HSE06 ΔSCF on r2SCAN+rVV10 geometries run on hydroxylated monoclinic HfO2 (-111) facet with 2.3 terminal OH and 2.3 μ-OH groups per nm², surface Hf atom (bonded to 6 O, and to O of the adsorbate; 1.8 Å below the adsorbate-free surface's top heavy atom) beside intact adsorbed acetic acid, coverage 0.76 × 10¹⁴ cm⁻² (remark: its lab check passed, but had no case like this; its calibration, in a metal, may not carry over; at best metastable, as a reacted form is lower; less sure for a transition metal in a compound) finished: binding energy E_b of the hafnium 4f7/2 level with respect to the vacuum level of the surface without adsorbates (calibrated to one measured line) = 21.52 eV